Computed values

crystal; space group; functional; elastic constant C33 [GPa]; elastic constant C44 [GPa]; elastic constant C66 [GPa]
α-NiS; P63/mmc; vdW-DF-cx; 232; 12.4; 22.0